Calculated properties

formula & case & method & remark & binding energy of the occupied level numbered 6 from the HOMO, degenerate sets counted once [eV] & binding energy of the occupied level numbered 7 from the HOMO, degenerate sets counted once [eV] \\
\hline
gaseous SiCl4 & name: silicon tetrachloride & G0W0@ωB97X-D3(BJ)//ωB97X-D3(BJ) & not checked against measurements & 25.9 & 27.2 \\